Computed values

PBEsol predicts that P_Ni at the Σ5 (310)[001] STGB of CsCl-type NiAl (one solute atom per 0.78 nm²) (remark: not checked against measurements; the solute relaxes over 1 Å off that site) has an E_seg at the most stable segregation site, relative to a substitutional site in bulk NiAl (negative if bound) of -1.93 eV.